First-principles data

Task: estimate the rev-vdW-DF2 result for F2 O1 V1 (Imm2).
Answer: magnetic moment 0.25 μ_B/atom

Q: What does r2SCAN give for Co1 Hf1 Si2 Zr1 (I-4m2)?
A: The magnetic moment is 0.32 μ_B/atom.